Computed values

r²SCAN+rVV10//rev-vdW-DF2 run on the reaction CH3NC(CH3)(O)NCH3* → Me-amd* + O* on Ru(10-11), Me-amd: N,N'-dimethylacetamidinate (remark: the same calculation in rev-vdW-DF2 missed its lab check) finished: activation energy from the adsorbed reactant = 0.45 eV
rev-vdW-DF2 run on MoO2Cl2(a) → MoOCl2(a) + O(a) on the Si-terminated (110) face of Mo3Si (remark: it probably has a faster way to split) finished: Mo-O bond length in the transition state (breaking bond) = 2.71 Å, TS imaginary mode frequency with a frozen slab (absolute value) = 199 cm-1, q_Bader(ads) at the TS = -2.72 e, ZPE correction to the forward barrier = -0.03 eV